Computed values

transition-state theory on rev-vdW-DF2//r²SCAN+rVV10 run on α-cristobalite SiO2(101) slab terminated by 4.9 single Si–OH groups per nm² of surface, etch step (*O)3Si(OCH3) + H2O(g) → (*O)2Si(OCH3)(OH) + *OH (H2O breaking the Si-O back bond), 1.63 nm² surface cell (remark: r2SCAN+rVV10 missed its lab check on barriers) finished: base-10 logarithm of the reaction rate in s⁻¹ per unoccupied site, starting from the gaseous reactant at 1 Torr and 25 °C = -16.5, base-10 logarithm of the reaction rate in s⁻¹ per unoccupied site, starting from the gaseous reactant at 1 Torr and 250 °C = -8.7, base-10 logarithm of the reaction rate in s⁻¹ per unoccupied site, starting from the gaseous reactant at 1 Torr and 600 °C = -4.4, base-10 logarithm of the first-order rate constant in s⁻¹ for reaction of the adsorbed reactant at 25 °C = -15.8, base-10 logarithm of the first-order rate constant in s⁻¹ for reaction of the adsorbed reactant at 250 °C = -3.7, base-10 logarithm of the first-order rate constant in s⁻¹ for reaction of the adsorbed reactant at 600 °C = 2.7
transition-state theory on rev-vdW-DF2//r²SCAN+rVV10 run on clean Si(111)-2×2 adatom surface, reaction SiH2Cl2(g) → SiH2Cl* + Cl* (dissociative adsorption; SiH2Cl goes to the Si rest atom and Cl to the Si adatom) at an adatom and the nearest rest atom (bare Si and bare Si), 1.54 nm² surface cell (remark: r2SCAN+rVV10 missed its lab check on barriers) finished: log₁₀ of the rate of crossing the barrier from the gas, per free site, in s⁻¹, at p = 1 Torr and T = 400 °C = 1.7, log₁₀ of the rate of crossing the barrier from the gas, per free site, in s⁻¹, at p = 1 Torr and T = 600 °C = 1.7, log₁₀ of the rate of crossing the barrier from the gas, per free site, in s⁻¹, at p = 1 Torr and T = 800 °C = 1.8, log₁₀ of the rate of crossing the barrier from the gas, per free site, in s⁻¹, at p = 1 Torr and T = 1000 °C = 1.8, log₁₀ of the first-order rate constant for reaction from the adsorbed state, in s⁻¹, at 400 °C = 9.7, log₁₀ of the first-order rate constant for reaction from the adsorbed state, in s⁻¹, at 600 °C = 10.1